First-principles data

RuIrCuAl (space group P4mm)
functional: DFT-PBEsol
N(E) within ~0.2 eV of E_F: 0.865 states/eV per atom
mean Fermi velocity ⟨v_F⟩: 2.762 10⁵ m/s
Hill shear modulus: 100.0 GPa
Young's modulus (Voigt–Reuss–Hill average): 262.4 GPa
elastic modulus C11: 347.0 GPa
elastic modulus C12: 168.3 GPa

SrZn (space group Pnma), (001)-oriented surface, slab thickness = 15.5 Å
functional: DFT-PBEsol
N(E) within ~0.2 eV of E_F: 0.897 states/eV per atom

Y2SbTe (space group P4/mmm), (110)-oriented surface, slab thickness = 12.2 Å
functional: hybrid DFT (HSE06)
remark: doubtful
N(E) within ~0.2 eV of E_F: 0.279 states/eV per atom

MnAu2Zn, (110) film, about 9 Å thick
functional: hybrid DFT (HSE06)
N(E) within ~0.2 eV of E_F: 0.285 states/eV per atom
spin polarisation of the electronic states near the Fermi level: -4.47 %
largest atomic spin magnetic moment: 4.574 Bohr magnetons

Ca4InSb (space group P4/mmm)
functional: r2SCAN+SOC
N(E) within ~0.2 eV of E_F: 0.269 states/eV per atom

Ta5Mo2 (space group R-3m), (0001) surface, 6.5 Å film
functional: DFT-PBEsol
N(E) within ~0.2 eV of E_F: 1.556 states/eV per atom

Ti2Nb (space group I4/mmm), (001) surface, 13.1 Å film
functional: HISS
N(E) within ~0.2 eV of E_F: 1.321 states/eV per atom

β-TiCu4, (001)-oriented surface, slab thickness = 19.2 Å
functional: DFT-PBEsol
N(E) within ~0.2 eV of E_F: 0.509 states/eV per atom

YPd2Sn (space group Fm-3m), (110) surface, 7.1 Å film
functional: DFT (r2SCAN)
N(E) within ~0.2 eV of E_F: 0.381 states/eV per atom

TaMo3 (space group P4/nmm), (100) surface, 9.5 Å film
functional: hybrid DFT (HSE06)
N(E) within ~0.2 eV of E_F: 0.661 states/eV per atom

Hf4ZnAlN2 (space group P-6m2), (11-20) surface, 8.0 Å film
functional: AM05
N(E) within ~0.2 eV of E_F: 0.578 states/eV per atom

TiPdGe (space group P63mc), (11-20)-oriented surface, slab thickness = 8.4 Å
functional: r2SCAN+rVV10
remark: doubtful: the average over energy may be far from the value at the Fermi level itself, and can even change the other way
N(E) within ~0.2 eV of E_F: 0.621 states/eV per atom

Y5RuIr4 (space group P4/mmm), (110)-oriented surface, slab thickness = 7.2 Å
functional: hybrid DFT (HSE06)
remark: doubtful
N(E) within ~0.2 eV of E_F: 0.412 states/eV per atom

CoNi2Ga3 (space group P4/mmm)
functional: DFT (r2SCAN)
N(E) within ~0.2 eV of E_F: 0.475 states/eV per atom

V4GeSiN2 (space group P-6m2), (11-20)-oriented surface, slab thickness = 5.9 Å
functional: DFT (r2SCAN)
N(E) within ~0.2 eV of E_F: 0.888 states/eV per atom

mitrofanovite Pt3Te4 (space group R-3m), (11-20) surface, 8.0 Å film
functional: DFT-PBEsol
N(E) within ~0.2 eV of E_F: 0.394 states/eV per atom

HfNbIn (space group I4mm), (110)-oriented surface, slab thickness = 7.5 Å
functional: DFT-PBEsol
N(E) within ~0.2 eV of E_F: 1.354 states/eV per atom

Ti2C (space group P-3m1), (11-20)-oriented surface, slab thickness = 9.1 Å
functional: DFT (r2SCAN)
N(E) within ~0.2 eV of E_F: 0.855 states/eV per atom

GaBi2 (space group I4/mmm), (110) surface, 13.2 Å film
functional: HSE12s
N(E) within ~0.2 eV of E_F: 0.356 states/eV per atom

FeRhSe2 (space group P-4m2), two-dimensional structure, N = 2 layers
functional: rVV10
N(E) within ~0.2 eV of E_F: 0.503 states/eV per atom

InGaBi2, (110) film, about 13 Å thick (on the ordered crystal's own axes)
functional: TASK
remark: doubtful
N(E) within ~0.2 eV of E_F: 0.337 states/eV per atom

ScPt2Si2 (space group P4/nmm), (100)-oriented surface, slab thickness = 9.7 Å
functional: hybrid DFT (HSE06)
N(E) within ~0.2 eV of E_F: 0.433 states/eV per atom

SrAg2Al2 (space group P4/nmm)
functional: HSE12s
N(E) within ~0.2 eV of E_F: 0.428 states/eV per atom

LaYPd2In4 (space group Amm2), (010) surface, 6.8 Å film
functional: hybrid DFT (HSE06)
N(E) within ~0.2 eV of E_F: 0.548 states/eV per atom

LaY4Al2 (space group R-3m), (10-11) surface, 13.5 Å film
functional: hybrid DFT (HSE06)
N(E) within ~0.2 eV of E_F: 0.964 states/eV per atom

La2Pd6B (space group P-3m1), (0001)-oriented surface, slab thickness = 21.2 Å
functional: DFT (r2SCAN)
N(E) within ~0.2 eV of E_F: 0.337 states/eV per atom

HfCo2Ga5 (space group I4/mmm)
functional: DFT-PBEsol
N(E) within ~0.2 eV of E_F: 0.462 states/eV per atom
spin polarisation of the electronic states near the Fermi level: 2.82 %
Hill shear modulus: 76.88 GPa
Young's modulus (Voigt–Reuss–Hill average): 194.2 GPa
elastic modulus C11: 230.8 GPa
elastic modulus C12: 82.85 GPa

Ag4Cu (space group Cmcm), (100) surface, 4.0 Å film
functional: DFT (LDA)
remark: doubtful
N(E) within ~0.2 eV of E_F: 0.414 states/eV per atom

Rh8In (space group I4/mmm), (110) surface, 11.5 Å film
functional: r2SCAN+rVV10
N(E) within ~0.2 eV of E_F: 1.538 states/eV per atom

CuGe2P3 (space group Imm2), (100)-oriented surface, slab thickness = 7.6 Å
functional: DFT (LDA)
N(E) within ~0.2 eV of E_F: 0.218 states/eV per atom

Sc3AsTe (space group P21/m), (010)-oriented surface, slab thickness = 3.9 Å
functional: DFT-PBEsol
N(E) within ~0.2 eV of E_F: 1.060 states/eV per atom

Pd3Ni, (0001)-cut slab, ~9 Å thick, outermost Pd replaced by Pt
functional: SOGGA
remark: doubtful
N(E) within ~0.2 eV of E_F: 1.937 states/eV per atom